Calculated properties

Q: What does HSE06 on r²SCAN geometries give for a Ga atom (bonded to 5 O at 1.85 to 2.00 Å) in amorphous InGaZnO_x (In/Ga/Zn molar ratio 2/1/3) (quenched, defect-free, sample ID 6) (remark: such values missed their lab check; a learned potential made the glass)?
A: The quadrupole coupling C_Q of ⁷¹Ga is 15.3 MHz.

Q: What does HSE06 on r²SCAN geometries give for a Ga atom (bonded to 4 O; 3.86 Å from the defect) at an O vacancy holding two H (charge +2; as one H on metal and a hydroxyl; the missing O was bonded to 2 In and 2 Zn; nearest metals Zn at 1.9 Å, In at 2.2 Å, In at 2.5 Å, Zn at 2.6 Å and Ga at 3.3 Å) in amorphous InGaZnO_x (In/Ga/Zn molar ratio 1/1/2) (remark: such values missed their lab check; a learned potential made the glass)?
A: The quadrupole coupling C_Q of ⁷¹Ga is -6.6 MHz.

Task: estimate the HSE06 on r²SCAN geometries result for a Ga atom (bonded to 4 O; 3.34 Å from the defect) (the lower in coupling of 2 such) at an O vacancy (charge 0; the missing O was bonded to 3 Ga; nearest metals Ga at 1.4 Å, Ga at 1.5 Å, Ga at 2.3 Å, Ga at 3.3 Å and Ga at 3.3 Å) in a-Ga2O3 (remark: such values missed their lab check; a learned potential made the glass).
Answer: quadrupole coupling C_Q of ⁷¹Ga -7.5 MHz

Q: What does HSE06 on r²SCAN geometries give for a Ga atom (bonded to 5 O at 1.83 to 1.98 Å) in amorphous oxide of Ga and Zn in the atomic ratio 5:1 (quenched, defect-free, sample ID 4) (remark: such values missed their lab check; a learned potential made the glass)?
A: The quadrupole coupling C_Q of ⁷¹Ga is -7.0 MHz.

Q: What does HSE06 on r²SCAN geometries give for a Ga atom (bonded to 4 O at 1.85 to 1.91 Å) in amorphous oxide of In and Ga in the atomic ratio 2:1 (quenched, defect-free, sample ID 5) (remark: such values missed their lab check; a learned potential made the glass)?
A: The quadrupole coupling C_Q of ⁷¹Ga is -17.2 MHz.

Q: What does r2SCAN give for a Ga atom (bonded to 4 O at 1.77 to 1.87 Å) in amorphous In-Ga oxide (In:Ga = 1:5) (defect-free, quenched sample 6) (remark: such values missed their lab check; a learned potential made the glass)?
A: The quadrupole coupling C_Q of ⁷¹Ga is -15.0 MHz and the field-gradient asymmetry η is 0.57.

Q: What does r2SCAN give for a Ga atom (bonded to 4 O; 3.07 Å from the defect) (the lower in coupling of 2 such) at an O vacancy (charge +2; the missing O was bonded to 2 Ga and 1 Zn; nearest metals Ga at 1.8 Å, Zn at 2.3 Å, Ga at 2.4 Å, Ga at 3.1 Å and Ga at 3.1 Å) in amorphous oxide of Ga and Zn in the atomic ratio 2:1 (remark: such values missed their lab check; a learned potential made the glass)?
A: The quadrupole coupling C_Q of ⁷¹Ga is -11.7 MHz and the field-gradient asymmetry η is 0.51.

Task: estimate the HSE06 on r²SCAN geometries result for a Ga atom (bonded to 4 O; 2.84 Å from the defect) at interstitial H (charge -1; as a hydroxyl; nearest metals Ga at 2.3 Å, Zn at 2.6 Å, In at 2.7 Å, Ga at 2.8 Å and In at 2.8 Å) in amorphous InGaZnO_x (In/Ga/Zn molar ratio 3/1/2) (remark: such values missed their lab check; a learned potential made the glass; it may ionize in a larger cell; metals trap two of the electrons, and in HSE06 such forms are almost never as stable as charge +1).
Answer: quadrupole coupling C_Q of ⁷¹Ga 18.4 MHz

Q: What does r2SCAN give for a Ga atom (bonded to 5 O; 2.99 Å from the defect) at an O vacancy (charge +2; the missing O was bonded to 1 In and 2 Ga; nearest metals Ga at 1.7 Å, Ga at 2.0 Å, In at 2.5 Å, Ga at 3.0 Å and Ga at 3.0 Å) in amorphous In-Ga oxide (In:Ga = 1:2) (remark: such values missed their lab check; a learned potential made the glass)?
A: The quadrupole coupling C_Q of ⁷¹Ga is 8.5 MHz and the field-gradient asymmetry η is 0.48.

Q: What does LAK on r²SCAN geometries give for a Ga atom (bonded to 4 O; 2.70 Å from the defect) at an O vacancy (charge 0; the missing O was bonded to 2 In, 1 Ga and 1 Zn; nearest metals Zn at 1.4 Å, In at 1.8 Å, In at 2.3 Å, Ga at 2.7 Å and Ga at 3.8 Å) in amorphous InGaZnO_x (In/Ga/Zn molar ratio 2/3/1) (remark: such values missed their lab check; a learned potential made the glass)?
A: The quadrupole coupling C_Q of ⁷¹Ga is 14.1 MHz.

Q: What does HSE06 on r²SCAN geometries give for a Ga atom (bonded to 4 O; 2.54 Å from the defect) at interstitial H (charge +1; as a hydroxyl; nearest metals Zn at 2.4 Å, Ga at 2.5 Å, Zn at 2.6 Å, Zn at 2.6 Å and Zn at 2.8 Å) in amorphous oxide of Ga and Zn in the atomic ratio 1:5 (remark: such values missed their lab check; a learned potential made the glass; includes a lasting rearrangement of the glass)?
A: The quadrupole coupling C_Q of ⁷¹Ga is -15.5 MHz.

Q: What does r2SCAN give for a Ga atom (bonded to 4 O; 3.89 Å from the defect) at an O vacancy (charge 0; the missing O was bonded to 3 Ga; nearest metals Ga at 1.2 Å, Ga at 1.7 Å, Ga at 3.0 Å, Zn at 3.1 Å and Ga at 3.5 Å) in amorphous InGaZnO_x (In/Ga/Zn molar ratio 1/4/1) (remark: such values missed their lab check; a learned potential made the glass)?
A: The quadrupole coupling C_Q of ⁷¹Ga is -12.0 MHz and the field-gradient asymmetry η is 0.69.